DFT (r2SCAN) run on melt-quenched amorphous InGaZnO4 (quench rate 3 K/ps), O atom (neighbours Zn at 2.05 Å (which has 4 O), In at 2.13 Å (5 O), In at 2.18 Å (5 O), In at 2.27 Å (4 O); 2.99 Å from the defect) at an O vacancy (charge +1; the missing O was bonded to 3 In; nearest metals In at 2.1 Å, In at 2.2 Å, In at 2.3 Å, Zn at 2.9 Å and Ga at 3.4 Å) (remark: not checked against measurements; a learned potential made the glass; this form is never the stable one in HSE06) finished: ¹⁷O a_iso = -120 MHz, ¹⁷O hyperfine tensor eigenvalue closest to zero = -107 MHz, oxygen-17 principal hyperfine parameter A of intermediate magnitude = -107 MHz, ¹⁷O hyperfine principal value (largest in magnitude) = -145 MHz